According to sX-LDA, Cs2SiF6 (Fm-3m) (-2% biaxial strain in the (111) plane) has a theoretical band gap of 9.39 eV.